* C7 Hf6 Ti1 (No. 166): GGA-PBE formation enthalpy -0.98 eV atom⁻¹
* Na2CdSe2 (Ibam): DFT-LDA theoretical band gap 1.12 eV